First-principles data

LiGdCuBr5 (I-4) by r2SCAN+rVV10 => volume 28 Å³ per atom
Ni₂O₆SbSc (R3) by r2SCAN => volume 11 Å³ per atom